Q: What does r2SCAN meta-GGA give for monoclinic sodium antimonite in No. 9?
A: The density is 4.06 g/cc and the energy above the convex hull of competing phases is 136 meV/atom.

Q: What does r2SCAN meta-GGA give for cubic O3 Ta1 Tl1 in No. 221?
A: The density is 10.88 g/cc, the energy above the convex hull of competing phases is 98 meV/atom and the E$_{coh}$ per atom is 6.09 eV atom⁻¹.

Task: estimate the DFT (PBEsol) result for orthorhombic As2 Ge4 Rh4 S7 in No. 36.
Answer: density 6.18 g/cc

Q: What does r²SCAN+rVV10 give for YRh3Ga2 in P6/mmm?
A: The density is 8.91 g/cc, the energy above the convex hull of competing phases is 22 meV/atom, the E$_{coh}$ per atom is 5.47 eV atom⁻¹ and the density of states at the Fermi level is 0.49 per eV per atom.